{"formula": "Ni₃PtCo₄", "sg": "C2/m, no. 12", "case": "under biaxial strain of -2.25% in the (100) plane", "xc": "LDA", "magnetic moment per atom [Bohr magnetons per atom]": 1.07}